{"compound": "Al2YScN4", "space_group": "R3m", "method": "DFT (PBEsol)", "volume [Å³/atom]": 10.5}
{"compound": "AlGaInP3", "space_group": "P3m1", "system": "ε_[0001] = +2.4%, uniaxial", "method": "PET-OMAD-S+D3(BJ) (machine-learned potential)", "volume [Å³/atom]": 21.6}